Relaxed structures from a DFT study of SiCl2 adsorbed on Si-terminated tetragonal WSi2(112) precovered with 4.8 N per nm²

They can include metastable forms and reference structures, such as a clean host or a free molecule. Learned potentials proposed many of the starting structures, and made any amorphous part.

A slab (N6Si60W24), relaxed in rev-vdW-DF2 with the first 48 atoms held:
90
Lattice="12.8777 0 0 -3.2607 9.6582 0 0 0 22.5" pbc="T T F"
Si 3.079 3.092 6
Si 9.518 3.092 6
Si -0.154 6.311 6
Si 6.285 6.311 6
Si 3.051 9.531 6
Si 9.49 9.531 6
Si 5.51 2.3 6.67
Si 11.949 2.3 6.67
Si 2.276 5.519 6.67
Si 8.715 5.519 6.67
Si -0.957 8.739 6.67
Si 5.482 8.739 6.67
W 1.479 1.485 7.322
W 7.918 1.485 7.322
W 4.685 4.705 7.322
W 11.124 4.705 7.322
W 1.451 7.924 7.322
W 7.89 7.924 7.322
Si 3.887 0.671 7.973
Si 10.326 0.671 7.973
Si 0.654 3.89 7.973
Si 7.093 3.89 7.973
Si 3.86 7.109 7.973
Si 10.299 7.109 7.973
Si 3.085 3.098 8.643
Si 9.524 3.098 8.643
Si -0.148 6.317 8.643
Si 6.29 6.317 8.643
Si 3.057 9.537 8.643
Si 9.496 9.537 8.643
W 5.493 2.283 9.294
W 11.932 2.283 9.294
W 2.26 5.503 9.294
W 8.699 5.503 9.294
W -0.973 8.722 9.294
W 5.465 8.722 9.294
Si 1.462 1.468 9.946
Si 7.901 1.468 9.946
Si 4.668 4.688 9.946
Si 11.107 4.688 9.946
Si 1.435 7.907 9.946
Si 7.874 7.907 9.946
Si 3.893 0.676 10.616
Si 10.332 0.676 10.616
Si 0.66 3.896 10.616
Si 7.099 3.896 10.616
Si 3.866 7.115 10.616
Si 10.304 7.115 10.616
W 3.075 3.093 11.299
W 9.514 3.093 11.299
W -0.158 6.313 11.299
W 6.281 6.313 11.299
W 3.048 9.532 11.299
W 9.486 9.532 11.299
Si 5.507 2.304 11.913
Si 11.946 2.304 11.913
Si 2.274 5.523 11.913
Si 8.713 5.523 11.913
Si -0.96 8.742 11.913
Si 5.479 8.742 11.913
Si 1.489 1.518 12.668
Si 7.928 1.518 12.668
Si 4.695 4.738 12.668
Si 11.134 4.738 12.668
Si 1.462 7.957 12.668
Si 7.9 7.957 12.668
W 3.898 0.707 13.192
W 10.336 0.707 13.192
W 0.664 3.927 13.192
W 7.103 3.927 13.192
W 3.87 7.146 13.192
W 10.309 7.146 13.192
Si 6.216 0.046 13.938
Si 12.655 0.045 13.938
Si 2.983 3.265 13.938
Si 9.422 3.265 13.938
Si -0.25 6.484 13.938
Si 6.189 6.484 13.938
Si 5.64 2.317 14.536
Si 12.079 2.317 14.536
Si 2.407 5.536 14.536
Si 8.846 5.536 14.536
Si -0.826 8.756 14.536
Si 5.613 8.756 14.536
N 3.934 2.159 14.833
N 10.373 2.159 14.833
N 0.701 5.378 14.833
N 7.139 5.378 14.833
N -2.533 8.598 14.833
N 3.906 8.598 14.833

A slab (N6Si60W24), relaxed in rev-vdW-DF2 with the first 48 atoms held:
90
Lattice="12.8777 0 0 -3.2607 9.6582 0 0 0 22.5" pbc="T T F"
Si 3.079 3.092 6
Si 9.518 3.092 6
Si -0.154 6.311 6
Si 6.285 6.311 6
Si 3.051 9.531 6
Si 9.49 9.531 6
Si 5.51 2.3 6.67
Si 11.949 2.3 6.67
Si 2.276 5.519 6.67
Si 8.715 5.519 6.67
Si -0.957 8.739 6.67
Si 5.482 8.739 6.67
W 1.479 1.485 7.322
W 7.918 1.485 7.322
W 4.685 4.705 7.322
W 11.124 4.705 7.322
W 1.451 7.924 7.322
W 7.89 7.924 7.322
Si 3.887 0.671 7.973
Si 10.326 0.671 7.973
Si 0.654 3.89 7.973
Si 7.093 3.89 7.973
Si 3.86 7.109 7.973
Si 10.299 7.109 7.973
Si 3.085 3.098 8.643
Si 9.524 3.098 8.643
Si -0.148 6.317 8.643
Si 6.29 6.317 8.643
Si 3.057 9.537 8.643
Si 9.496 9.537 8.643
W 5.493 2.283 9.294
W 11.932 2.283 9.294
W 2.26 5.503 9.294
W 8.699 5.503 9.294
W -0.973 8.722 9.294
W 5.465 8.722 9.294
Si 1.462 1.468 9.946
Si 7.901 1.468 9.946
Si 4.668 4.688 9.946
Si 11.107 4.688 9.946
Si 1.435 7.907 9.946
Si 7.874 7.907 9.946
Si 3.893 0.676 10.616
Si 10.332 0.676 10.616
Si 0.66 3.896 10.616
Si 7.099 3.896 10.616
Si 3.866 7.115 10.616
Si 10.304 7.115 10.616
W 6.273 6.299 11.246
W 3.077 3.067 11.264
W 3.062 9.527 11.318
W 9.489 9.544 11.271
W 9.5 3.121 11.364
W -0.16 6.314 11.373
Si 5.529 2.267 11.905
Si 11.941 2.307 11.916
Si 2.265 5.5 11.921
Si 8.675 5.56 11.905
Si -0.969 8.748 11.917
Si 5.494 8.714 11.939
Si 4.649 4.646 12.498
Si 7.906 7.991 12.51
Si 1.482 1.504 12.607
Si 11.131 4.774 12.741
Si 1.473 7.95 12.719
Si 7.954 1.484 12.76
W 3.926 0.699 13.199
W 10.366 0.676 13.177
W 0.711 3.863 13.188
W 7.03 3.95 13.225
W 3.905 7.097 13.175
W 10.242 7.223 13.199
Si 3.035 3.051 13.924
Si 9.456 9.559 13.944
Si 9.441 3.436 14.036
Si 5.906 5.995 14.049
Si -0.163 6.34 14.029
Si 3.026 9.528 13.97
Si 5.434 2.436 14.398
Si 12.046 2.281 14.477
Si 2.54 5.392 14.494
Si -1.073 9.077 14.497
Si 5.889 8.576 14.571
Si 8.489 6.331 14.745
N 10.35 2.219 14.818
N 8.411 4.585 14.809
N 0.867 5.296 14.881
N -1.161 7.406 14.885
N 4.146 8.549 14.862
N 6.871 7.062 15.056

A slab (N6Si60W24), relaxed in rev-vdW-DF2 with the first 48 atoms held:
90
Lattice="12.8777 0 0 -3.2607 9.6582 0 0 0 22.5" pbc="T T F"
Si 3.079 3.092 6
Si 9.518 3.092 6
Si -0.154 6.311 6
Si 6.285 6.311 6
Si 3.051 9.531 6
Si 9.49 9.531 6
Si 5.51 2.3 6.67
Si 11.949 2.3 6.67
Si 2.276 5.519 6.67
Si 8.715 5.519 6.67
Si -0.957 8.739 6.67
Si 5.482 8.739 6.67
W 1.479 1.485 7.322
W 7.918 1.485 7.322
W 4.685 4.705 7.322
W 11.124 4.705 7.322
W 1.451 7.924 7.322
W 7.89 7.924 7.322
Si 3.887 0.671 7.973
Si 10.326 0.671 7.973
Si 0.654 3.89 7.973
Si 7.093 3.89 7.973
Si 3.86 7.109 7.973
Si 10.299 7.109 7.973
Si 3.085 3.098 8.643
Si 9.524 3.098 8.643
Si -0.148 6.317 8.643
Si 6.29 6.317 8.643
Si 3.057 9.537 8.643
Si 9.496 9.537 8.643
W 5.493 2.283 9.294
W 11.932 2.283 9.294
W 2.26 5.503 9.294
W 8.699 5.503 9.294
W -0.973 8.722 9.294
W 5.465 8.722 9.294
Si 1.462 1.468 9.946
Si 7.901 1.468 9.946
Si 4.668 4.688 9.946
Si 11.107 4.688 9.946
Si 1.435 7.907 9.946
Si 7.874 7.907 9.946
Si 3.893 0.676 10.616
Si 10.332 0.676 10.616
Si 0.66 3.896 10.616
Si 7.099 3.896 10.616
Si 3.866 7.115 10.616
Si 10.304 7.115 10.616
W 3.07 3.073 11.257
W 9.515 3.088 11.316
W -0.136 6.307 11.304
W 6.289 6.326 11.293
W 9.482 9.517 11.293
W 3.035 9.533 11.366
Si 5.473 2.307 11.922
Si 11.938 2.303 11.928
Si 2.281 5.502 11.897
Si 8.711 5.526 11.918
Si -0.938 8.701 11.918
Si 5.466 8.746 11.919
Si 1.469 1.445 12.492
Si 4.747 4.732 12.501
Si 7.915 7.921 12.64
Si 7.944 1.541 12.721
Si 11.133 4.703 12.65
Si 1.504 7.915 12.769
W 3.835 0.709 13.213
W 10.354 0.691 13.204
W 0.751 3.874 13.199
W 7.08 3.957 13.187
W 3.924 7.086 13.203
W 10.345 7.105 13.201
Si -0.006 6.1 13.929
Si 9.581 9.392 13.897
Si 6.258 0.093 14.014
Si 9.689 3.011 14.011
Si 6.299 6.307 13.976
Si 2.683 2.669 14.172
Si 2.936 5.131 14.417
Si 8.656 5.694 14.505
Si 5.664 8.683 14.496
Si -0.924 8.797 14.508
Si 11.993 2.5 14.553
Si 5.384 2.916 14.682
N 11.871 0.785 14.835
N 8.56 3.998 14.847
N 3.97 8.598 14.807
N 5.264 1.202 14.862
N -1.017 7.11 14.862
N 3.817 3.676 15.073

A slab (N6Si60W24), relaxed in rev-vdW-DF2 with the first 48 atoms held:
90
Lattice="12.8777 0 0 -3.2607 9.6582 0 0 0 22.5" pbc="T T F"
Si 3.079 3.092 6
Si 9.518 3.092 6
Si -0.154 6.311 6
Si 6.285 6.311 6
Si 3.051 9.531 6
Si 9.49 9.531 6
Si 5.51 2.3 6.67
Si 11.949 2.3 6.67
Si 2.276 5.519 6.67
Si 8.715 5.519 6.67
Si -0.957 8.739 6.67
Si 5.482 8.739 6.67
W 1.479 1.485 7.322
W 7.918 1.485 7.322
W 4.685 4.705 7.322
W 11.124 4.705 7.322
W 1.451 7.924 7.322
W 7.89 7.924 7.322
Si 3.887 0.671 7.973
Si 10.326 0.671 7.973
Si 0.654 3.89 7.973
Si 7.093 3.89 7.973
Si 3.86 7.109 7.973
Si 10.299 7.109 7.973
Si 3.085 3.098 8.643
Si 9.524 3.098 8.643
Si -0.148 6.317 8.643
Si 6.29 6.317 8.643
Si 3.057 9.537 8.643
Si 9.496 9.537 8.643
W 5.493 2.283 9.294
W 11.932 2.283 9.294
W 2.26 5.503 9.294
W 8.699 5.503 9.294
W -0.973 8.722 9.294
W 5.465 8.722 9.294
Si 1.462 1.468 9.946
Si 7.901 1.468 9.946
Si 4.668 4.688 9.946
Si 11.107 4.688 9.946
Si 1.435 7.907 9.946
Si 7.874 7.907 9.946
Si 3.893 0.676 10.616
Si 10.332 0.676 10.616
Si 0.66 3.896 10.616
Si 7.099 3.896 10.616
Si 3.866 7.115 10.616
Si 10.304 7.115 10.616
W 3.076 3.087 11.303
W 9.506 3.094 11.288
W -0.145 6.303 11.293
W 6.287 6.323 11.308
W 3.039 9.528 11.291
W 9.48 9.538 11.362
Si 5.506 2.308 11.908
Si 11.941 2.31 11.892
Si 2.291 5.515 11.916
Si 8.721 5.517 11.905
Si -0.951 8.731 11.92
Si 5.467 8.751 11.905
Si 7.917 1.516 12.646
Si 11.123 4.738 12.612
Si 1.489 1.534 12.701
Si 4.705 4.724 12.666
Si 1.475 7.945 12.657
Si 7.917 7.936 12.69
W 3.905 0.704 13.185
W 10.288 0.74 13.204
W 0.661 3.921 13.184
W 7.126 3.927 13.185
W 3.888 7.137 13.194
W 10.341 7.093 13.187
Si 6.205 0.063 13.933
Si -0.224 6.455 13.933
Si 6.209 6.459 13.934
Si 9.454 3.086 13.959
Si 2.971 3.247 13.956
Si 9.492 9.589 13.977
Si 5.644 2.328 14.515
Si 11.786 2.642 14.494
Si 2.424 5.519 14.537
Si 8.882 5.463 14.49
Si -0.737 8.714 14.536
Si 5.566 8.784 14.505
N 11.707 0.958 14.826
N 3.946 2.155 14.839
N 0.719 5.361 14.849
N 7.184 5.386 14.845
N 3.878 8.607 14.833
N -2.414 8.549 14.882

A slab (Cl2N6Si61W24), relaxed in rev-vdW-DF2 with the first 48 atoms held:
93
Lattice="12.8777 0 0 -3.2607 9.6582 0 0 0 25" pbc="T T F"
Si 3.079 3.092 6
Si 9.518 3.092 6
Si -0.154 6.311 6
Si 6.285 6.311 6
Si 3.051 9.531 6
Si 9.49 9.531 6
Si 5.51 2.3 6.67
Si 11.949 2.3 6.67
Si 2.276 5.519 6.67
Si 8.715 5.519 6.67
Si -0.957 8.739 6.67
Si 5.482 8.739 6.67
W 1.479 1.485 7.322
W 7.918 1.485 7.322
W 4.685 4.705 7.322
W 11.124 4.705 7.322
W 1.451 7.924 7.322
W 7.89 7.924 7.322
Si 3.887 0.671 7.973
Si 10.326 0.671 7.973
Si 0.654 3.89 7.973
Si 7.093 3.89 7.973
Si 3.86 7.109 7.973
Si 10.299 7.109 7.973
Si 3.085 3.098 8.643
Si 9.524 3.098 8.643
Si -0.148 6.317 8.643
Si 6.29 6.317 8.643
Si 3.057 9.537 8.643
Si 9.496 9.537 8.643
W 5.493 2.283 9.294
W 11.932 2.283 9.294
W 2.26 5.503 9.294
W 8.699 5.503 9.294
W -0.973 8.722 9.294
W 5.465 8.722 9.294
Si 1.462 1.468 9.946
Si 7.901 1.468 9.946
Si 4.668 4.688 9.946
Si 11.107 4.688 9.946
Si 1.435 7.907 9.946
Si 7.874 7.907 9.946
Si 3.893 0.676 10.616
Si 10.332 0.676 10.616
Si 0.66 3.896 10.616
Si 7.099 3.896 10.616
Si 3.866 7.115 10.616
Si 10.304 7.115 10.616
W 3.062 3.086 11.308
W -0.159 6.305 11.312
W 6.268 6.312 11.28
W 3.06 9.517 11.269
W 9.51 9.537 11.285
W 9.507 3.104 11.361
Si 5.523 2.275 11.907
Si 11.941 2.288 11.917
Si 2.254 5.533 11.92
Si 8.683 5.534 11.914
Si -0.941 8.745 11.905
Si 5.487 8.713 12.025
Si 7.928 7.969 12.535
Si 4.654 4.647 12.572
Si 7.969 1.444 12.737
Si 1.51 1.51 12.662
Si 11.12 4.755 12.685
Si 1.464 7.952 12.655
W 10.391 0.649 13.213
W 3.934 0.676 13.177
W 0.661 3.904 13.194
W 7.027 3.93 13.192
W 3.851 7.148 13.232
W 10.323 7.165 13.182
Si 12.673 0.037 13.914
Si -0.277 6.412 13.949
Si 3.08 9.551 13.858
Si 2.996 3.257 13.988
Si 9.413 3.275 14.004
Si 6.004 6.057 13.973
Si 5.661 2.222 14.509
Si 12.046 2.341 14.511
Si 2.46 5.503 14.521
Si -0.83 8.758 14.488
Si 8.644 6.095 14.649
N 3.955 2.094 14.815
N 8.455 4.405 14.844
N 0.762 5.383 14.842
N 10.373 2.175 14.861
Si 6.369 8.575 14.949
N -2.514 8.662 14.871
N 7.151 6.957 14.98
Si 4.28 7.72 15.671
Cl 3.037 8.905 16.902
Cl 4.566 6.055 16.974

A slab (Cl2N6Si61W24), relaxed in rev-vdW-DF2 with the first 48 atoms held:
93
Lattice="12.8777 0 0 -3.2607 9.6582 0 0 0 25" pbc="T T F"
Si 3.079 3.092 6
Si 9.518 3.092 6
Si -0.154 6.311 6
Si 6.285 6.311 6
Si 3.051 9.531 6
Si 9.49 9.531 6
Si 5.51 2.3 6.67
Si 11.949 2.3 6.67
Si 2.276 5.519 6.67
Si 8.715 5.519 6.67
Si -0.957 8.739 6.67
Si 5.482 8.739 6.67
W 1.479 1.485 7.322
W 7.918 1.485 7.322
W 4.685 4.705 7.322
W 11.124 4.705 7.322
W 1.451 7.924 7.322
W 7.89 7.924 7.322
Si 3.887 0.671 7.973
Si 10.326 0.671 7.973
Si 0.654 3.89 7.973
Si 7.093 3.89 7.973
Si 3.86 7.109 7.973
Si 10.299 7.109 7.973
Si 3.085 3.098 8.643
Si 9.524 3.098 8.643
Si -0.148 6.317 8.643
Si 6.29 6.317 8.643
Si 3.057 9.537 8.643
Si 9.496 9.537 8.643
W 5.493 2.283 9.294
W 11.932 2.283 9.294
W 2.26 5.503 9.294
W 8.699 5.503 9.294
W -0.973 8.722 9.294
W 5.465 8.722 9.294
Si 1.462 1.468 9.946
Si 7.901 1.468 9.946
Si 4.668 4.688 9.946
Si 11.107 4.688 9.946
Si 1.435 7.907 9.946
Si 7.874 7.907 9.946
Si 3.893 0.676 10.616
Si 10.332 0.676 10.616
Si 0.66 3.896 10.616
Si 7.099 3.896 10.616
Si 3.866 7.115 10.616
Si 10.304 7.115 10.616
W 9.496 9.528 11.243
W 3.075 3.091 11.3
W -0.162 6.318 11.318
W 6.257 6.305 11.275
W 3.051 9.514 11.283
W 9.515 3.093 11.386
Si 5.531 2.267 11.917
Si 2.248 5.545 11.917
Si -0.957 8.731 11.889
Si 11.951 2.245 11.959
Si 8.68 5.529 11.95
Si 5.455 8.725 12.023
Si 7.875 7.944 12.414
Si 1.494 1.557 12.521
Si 4.663 4.642 12.577
Si 11.124 4.721 12.65
Si 1.421 7.982 12.704
Si 7.972 1.46 12.798
W 10.385 0.611 13.213
W 3.889 0.717 13.195
W 0.666 3.897 13.186
W 7.058 3.916 13.188
W 3.854 7.138 13.245
W 10.29 7.217 13.212
Si 3.038 9.544 13.872
Si 2.973 3.271 13.967
Si 6.02 6.025 13.977
Si -0.42 6.329 13.965
Si 9.598 3.179 14.06
Si 9.07 9.153 14.159
Si -1.411 9.433 14.395
Si 5.651 2.246 14.498
Si 2.359 5.561 14.452
Si -0.506 2.169 14.614
Si 8.673 6.018 14.656
N 3.945 2.139 14.83
N 8.556 4.298 14.833
N 10.655 2.12 14.896
N 0.707 5.465 14.907
N 7.162 6.878 15.011
Si 6.376 8.507 14.951
N 0.393 0.651 15.09
Si 4.275 7.688 15.687
Cl 3.086 8.918 16.921
Cl 4.522 6.017 16.977

A slab (Cl2N6Si61W24), relaxed in rev-vdW-DF2 with the first 48 atoms held:
93
Lattice="12.8777 0 0 -3.2607 9.6582 0 0 0 25" pbc="T T F"
Si 3.079 3.092 6
Si 9.518 3.092 6
Si -0.154 6.311 6
Si 6.285 6.311 6
Si 3.051 9.531 6
Si 9.49 9.531 6
Si 5.51 2.3 6.67
Si 11.949 2.3 6.67
Si 2.276 5.519 6.67
Si 8.715 5.519 6.67
Si -0.957 8.739 6.67
Si 5.482 8.739 6.67
W 1.479 1.485 7.322
W 7.918 1.485 7.322
W 4.685 4.705 7.322
W 11.124 4.705 7.322
W 1.451 7.924 7.322
W 7.89 7.924 7.322
Si 3.887 0.671 7.973
Si 10.326 0.671 7.973
Si 0.654 3.89 7.973
Si 7.093 3.89 7.973
Si 3.86 7.109 7.973
Si 10.299 7.109 7.973
Si 3.085 3.098 8.643
Si 9.524 3.098 8.643
Si -0.148 6.317 8.643
Si 6.29 6.317 8.643
Si 3.057 9.537 8.643
Si 9.496 9.537 8.643
W 5.493 2.283 9.294
W 11.932 2.283 9.294
W 2.26 5.503 9.294
W 8.699 5.503 9.294
W -0.973 8.722 9.294
W 5.465 8.722 9.294
Si 1.462 1.468 9.946
Si 7.901 1.468 9.946
Si 4.668 4.688 9.946
Si 11.107 4.688 9.946
Si 1.435 7.907 9.946
Si 7.874 7.907 9.946
Si 3.893 0.676 10.616
Si 10.332 0.676 10.616
Si 0.66 3.896 10.616
Si 7.099 3.896 10.616
Si 3.866 7.115 10.616
Si 10.304 7.115 10.616
W 9.485 9.523 11.25
W 3.092 3.106 11.3
W 6.257 6.301 11.268
W 3.053 9.521 11.291
W 9.538 3.086 11.36
W -0.171 6.316 11.363
Si 5.523 2.311 11.906
Si 11.984 2.266 11.918
Si 2.265 5.53 11.914
Si 8.717 5.491 11.918
Si -0.999 8.749 11.927
Si 5.449 8.747 11.96
Si 1.526 1.535 12.523
Si 7.845 7.889 12.471
Si 7.961 1.482 12.74
Si 4.723 4.713 12.694
Si 1.437 7.988 12.694
Si 11.186 4.718 12.758
W 10.39 0.611 13.184
W 3.883 0.727 13.174
W 0.714 3.865 13.194
W 7.106 3.918 13.174
W 3.855 7.166 13.244
W 10.229 7.16 13.205
Si 6.276 6.28 13.887
Si 3.018 9.535 13.898
Si 9.818 3.002 14.037
Si 3.025 3.271 13.975
Si -0.265 6.524 14.052
Si 9.126 9.162 14.089
Si 5.674 2.22 14.473
Si 2.414 5.532 14.468
Si 8.678 5.61 14.491
Si 5.909 8.564 14.63
Si -1.162 9.351 14.621
Si -0.221 2.12 14.712
N 8.606 3.917 14.812
N 10.933 2.007 14.868
N 3.979 2.149 14.86
N 0.752 5.425 14.852
N -1.214 7.656 14.905
N 0.559 0.536 15.064
Si 4.221 7.48 15.778
Cl 4.882 5.854 16.945
Cl 2.807 8.415 17.001

A slab (Cl2N6Si61W24), relaxed in rev-vdW-DF2 with the first 48 atoms held:
93
Lattice="12.8777 0 0 -3.2607 9.6582 0 0 0 25" pbc="T T F"
Si 3.079 3.092 6
Si 9.518 3.092 6
Si -0.154 6.311 6
Si 6.285 6.311 6
Si 3.051 9.531 6
Si 9.49 9.531 6
Si 5.51 2.3 6.67
Si 11.949 2.3 6.67
Si 2.276 5.519 6.67
Si 8.715 5.519 6.67
Si -0.957 8.739 6.67
Si 5.482 8.739 6.67
W 1.479 1.485 7.322
W 7.918 1.485 7.322
W 4.685 4.705 7.322
W 11.124 4.705 7.322
W 1.451 7.924 7.322
W 7.89 7.924 7.322
Si 3.887 0.671 7.973
Si 10.326 0.671 7.973
Si 0.654 3.89 7.973
Si 7.093 3.89 7.973
Si 3.86 7.109 7.973
Si 10.299 7.109 7.973
Si 3.085 3.098 8.643
Si 9.524 3.098 8.643
Si -0.148 6.317 8.643
Si 6.29 6.317 8.643
Si 3.057 9.537 8.643
Si 9.496 9.537 8.643
W 5.493 2.283 9.294
W 11.932 2.283 9.294
W 2.26 5.503 9.294
W 8.699 5.503 9.294
W -0.973 8.722 9.294
W 5.465 8.722 9.294
Si 1.462 1.468 9.946
Si 7.901 1.468 9.946
Si 4.668 4.688 9.946
Si 11.107 4.688 9.946
Si 1.435 7.907 9.946
Si 7.874 7.907 9.946
Si 3.893 0.676 10.616
Si 10.332 0.676 10.616
Si 0.66 3.896 10.616
Si 7.099 3.896 10.616
Si 3.866 7.115 10.616
Si 10.304 7.115 10.616
W 3.08 3.078 11.294
W 6.26 6.306 11.274
W 3.059 9.514 11.273
W 9.5 9.543 11.273
W 9.51 3.113 11.37
W -0.156 6.311 11.362
Si 5.548 2.268 11.903
Si 11.94 2.292 11.922
Si 2.259 5.522 11.923
Si 8.678 5.553 11.915
Si -0.954 8.751 11.893
Si 5.485 8.716 12.019
Si 7.916 7.969 12.518
Si 1.488 1.511 12.613
Si 4.672 4.628 12.557
Si 7.981 1.438 12.747
Si 11.137 4.757 12.727
Si 1.45 7.966 12.689
W 10.399 0.646 13.202
W 3.923 0.694 13.17
W 0.687 3.856 13.183
W 7.047 3.92 13.196
W 3.855 7.145 13.229
W 10.272 7.206 13.173
Si 3.045 9.526 13.862
Si 9.451 9.512 13.95
Si 3.012 3.202 13.958
Si 9.466 3.293 14.021
Si 5.997 6.039 13.964
Si -0.183 6.33 14.014
Si 5.692 2.203 14.499
Si 12.105 2.243 14.5
Si 2.513 5.452 14.495
Si -1.094 9.052 14.453
Si 8.646 6.13 14.671
N 3.989 2.086 14.828
N 8.47 4.422 14.83
N 10.419 2.159 14.855
N 0.855 5.322 14.887
N -1.149 7.402 14.888
Si 6.334 8.567 14.922
N 7.125 6.952 14.96
Si 4.263 7.708 15.67
Cl 3.019 8.893 16.894
Cl 4.539 6.033 16.962

A slab (Cl2N6Si61W24), relaxed in rev-vdW-DF2 with the first 48 atoms held:
93
Lattice="12.8777 0 0 -3.2607 9.6582 0 0 0 25" pbc="T T F"
Si 3.079 3.092 6
Si 9.518 3.092 6
Si -0.154 6.311 6
Si 6.285 6.311 6
Si 3.051 9.531 6
Si 9.49 9.531 6
Si 5.51 2.3 6.67
Si 11.949 2.3 6.67
Si 2.276 5.519 6.67
Si 8.715 5.519 6.67
Si -0.957 8.739 6.67
Si 5.482 8.739 6.67
W 1.479 1.485 7.322
W 7.918 1.485 7.322
W 4.685 4.705 7.322
W 11.124 4.705 7.322
W 1.451 7.924 7.322
W 7.89 7.924 7.322
Si 3.887 0.671 7.973
Si 10.326 0.671 7.973
Si 0.654 3.89 7.973
Si 7.093 3.89 7.973
Si 3.86 7.109 7.973
Si 10.299 7.109 7.973
Si 3.085 3.098 8.643
Si 9.524 3.098 8.643
Si -0.148 6.317 8.643
Si 6.29 6.317 8.643
Si 3.057 9.537 8.643
Si 9.496 9.537 8.643
W 5.493 2.283 9.294
W 11.932 2.283 9.294
W 2.26 5.503 9.294
W 8.699 5.503 9.294
W -0.973 8.722 9.294
W 5.465 8.722 9.294
Si 1.462 1.468 9.946
Si 7.901 1.468 9.946
Si 4.668 4.688 9.946
Si 11.107 4.688 9.946
Si 1.435 7.907 9.946
Si 7.874 7.907 9.946
Si 3.893 0.676 10.616
Si 10.332 0.676 10.616
Si 0.66 3.896 10.616
Si 7.099 3.896 10.616
Si 3.866 7.115 10.616
Si 10.304 7.115 10.616
W 9.481 9.533 11.214
W 3.077 3.065 11.273
W 6.277 6.298 11.252
W 3.064 9.525 11.322
W 9.501 3.123 11.366
W -0.161 6.316 11.369
Si 5.527 2.268 11.914
Si 11.95 2.312 11.923
Si 2.271 5.504 11.926
Si 8.69 5.558 11.913
Si 5.493 8.723 11.949
Si -0.967 8.761 11.92
Si 4.655 4.645 12.507
Si 7.905 7.986 12.498
Si 1.46 1.476 12.648
Si 11.155 4.77 12.749
Si 1.47 7.952 12.726
Si 7.949 1.493 12.759
W 3.918 0.695 13.196
W 10.378 0.703 13.194
W 0.698 3.86 13.171
W 7.04 3.949 13.231
W 3.911 7.096 13.181
W 10.269 7.25 13.215
Si 9.392 9.522 13.785
Si 3.03 3.051 13.931
Si 9.504 3.448 14.042
Si -0.146 6.393 14.036
Si 3.029 9.53 13.972
Si 5.912 5.992 14.064
Si 5.416 2.437 14.405
Si 2.516 5.386 14.496
Si 5.912 8.589 14.594
Si -0.72 2.252 14.668
Si -1.046 9.186 14.715
N 10.399 2.211 14.815
N 8.432 4.576 14.798
Si 8.509 6.331 14.768
N 0.837 5.295 14.88
N -1.161 7.456 14.882
N 4.16 8.55 14.856
N 6.886 7.063 15.057
Si 0.703 0.882 16.12
Cl 1.895 2.135 17.298
Cl 9.219 9.27 17.352

A slab (N6Si60W24), relaxed in rev-vdW-DF2 with the first 48 atoms held:
90
Lattice="12.8777 0 0 -3.2607 9.6582 0 0 0 25" pbc="T T F"
Si 3.079 3.092 6
Si 9.518 3.092 6
Si -0.154 6.311 6
Si 6.285 6.311 6
Si 3.051 9.531 6
Si 9.49 9.531 6
Si 5.51 2.3 6.67
Si 11.949 2.3 6.67
Si 2.276 5.519 6.67
Si 8.715 5.519 6.67
Si -0.957 8.739 6.67
Si 5.482 8.739 6.67
W 1.479 1.485 7.322
W 7.918 1.485 7.322
W 4.685 4.705 7.322
W 11.124 4.705 7.322
W 1.451 7.924 7.322
W 7.89 7.924 7.322
Si 3.887 0.671 7.973
Si 10.326 0.671 7.973
Si 0.654 3.89 7.973
Si 7.093 3.89 7.973
Si 3.86 7.109 7.973
Si 10.299 7.109 7.973
Si 3.085 3.098 8.643
Si 9.524 3.098 8.643
Si -0.148 6.317 8.643
Si 6.29 6.317 8.643
Si 3.057 9.537 8.643
Si 9.496 9.537 8.643
W 5.493 2.283 9.294
W 11.932 2.283 9.294
W 2.26 5.503 9.294
W 8.699 5.503 9.294
W -0.973 8.722 9.294
W 5.465 8.722 9.294
Si 1.462 1.468 9.946
Si 7.901 1.468 9.946
Si 4.668 4.688 9.946
Si 11.107 4.688 9.946
Si 1.435 7.907 9.946
Si 7.874 7.907 9.946
Si 3.893 0.676 10.616
Si 10.332 0.676 10.616
Si 0.66 3.896 10.616
Si 7.099 3.896 10.616
Si 3.866 7.115 10.616
Si 10.304 7.115 10.616
W 3.071 3.087 11.291
W -0.161 6.319 11.325
W 6.263 6.295 11.256
W 3.054 9.519 11.308
W 9.489 9.528 11.251
W 9.512 3.097 11.384
Si 5.526 2.263 11.918
Si 2.264 5.542 11.925
Si -0.958 8.726 11.894
Si 5.45 8.739 11.924
Si 11.949 2.252 11.956
Si 8.666 5.527 11.957
Si 7.891 7.935 12.4
Si 1.493 1.566 12.526
Si 4.671 4.653 12.529
Si 11.121 4.728 12.656
Si 1.441 7.98 12.703
Si 7.958 1.462 12.785
W 10.374 0.614 13.21
W 3.881 0.715 13.192
W 0.675 3.916 13.201
W 7.052 3.901 13.195
W 3.937 7.129 13.233
W 10.269 7.215 13.227
Si 2.993 3.279 13.945
Si 9.608 3.183 14.045
Si -0.426 6.345 13.965
Si 3.027 9.473 13.961
Si 5.913 5.868 14.155
Si 9.043 9.15 14.199
Si -1.421 9.44 14.389
Si 5.669 2.193 14.485
Si 2.392 5.617 14.489
Si 6.144 8.309 14.464
Si -0.476 2.193 14.641
Si 8.616 6.011 14.656
N 3.959 2.152 14.825
N 8.554 4.282 14.837
N 10.675 2.111 14.859
N 0.721 5.491 14.887
N 0.389 0.66 15.097
N 7.065 6.832 15.069
